First-principles data

compound, symmetry, functional, net moment [μB/atom]
monoclinic FeNiLiF₆, Cm, DFT-PBE, 0.00
kutnahorite (CaMnC₂O₆), -, r2SCAN+U, 0.00
monoclinic FeCsO₂, C2/c, r2SCAN+rVV10, 0.00
tetragonal Sn₂Ca₂Ge₃O₁₂, I4₁/acd, r2SCANh, 0.00
rhombohedral Bi₈Se₉, R3̄m, r2SCAN+rVV10, 0.00
CrZrF6, P-1, r2SCAN+rVV10, 0.00
ScRuSn, P-62m, DFT-r2SCAN, 0.00
NiBe3Al2, P63/mmc, DFT-PBEsol, 0.00